| formula | symmetry | case | functional | remark | surface energy [J/m²] |
|---|---|---|---|---|---|
| thenardite (Na2SO4) | Fddd | (010) surface, 4.9 Å film | rSCAN | doubtful: it includes the strain energy of another functional's geometry | 0.36 |
| TaW(0 1 0) surface | Imma, no. 74 | 6.8 Å film | MACE-MPA-0 (machine-learned potential) | - | 2.92 |